NbTa2Ti4 (space group P-1, #2)
functional: r2SCAN meta-GGA
largest spin moment within a sphere: 0.49 μB

MoNaK2O4 (space group I-4, #82)
functional: r2SCAN+U
largest spin moment within a sphere: 0.40 μB

NpKGeO5 (space group C2/c, #15)
functional: r2SCAN+U
largest spin moment within a sphere: 1.82 μB
best other order less best altermagnet: -0.3 meV per magnetic atom

Ga2Co2La (space group P4/nmm, #129)
functional: r2SCAN meta-GGA
largest spin moment within a sphere: 1.56 μB

HfTi6Bi (space group Amm2)
functional: r2SCAN meta-GGA
largest spin moment within a sphere: 1.05 μB

YLaCa (space group I4mm, #107)
functional: r2SCAN meta-GGA
largest spin moment within a sphere: 0.06 μB

IrRuO4 (space group Cmmm, #65)
functional: r2SCAN meta-GGA
largest spin moment within a sphere: 0.51 μB

NbCo2Te3 (space group P21/m, #11)
functional: r2SCAN+rVV10
largest spin moment within a sphere: 1.64 μB

PuY3Na4Se8 (space group R-3m, #166)
functional: r2SCAN+rVV10
largest spin moment within a sphere: 4.80 μB

IrTi4Hf (space group C2/m, #12)
functional: r2SCAN meta-GGA
largest spin moment within a sphere: 0.29 μB

FeMn2I6 (space group C2/m, #12)
functional: r2SCAN+U+rVV10
largest spin moment within a sphere: 4.62 μB

Pt12CrMg3 (space group P4/mmm, #123)
functional: r2SCAN meta-GGA
largest spin moment within a sphere: 3.06 μB